Computed values

| Compound | System | Functional | Remark | E(solute at its most stable site on either fracture surface) − E(solute on a substitutional site in bulk Mo) [eV] |
|---|---|---|---|---|
| La at the bcc Mo Σ5 (210)[001] symmetric tilt GB | 1 solute atom per 0.89 nm² | r²SCAN | not checked against measurements | -5.51 |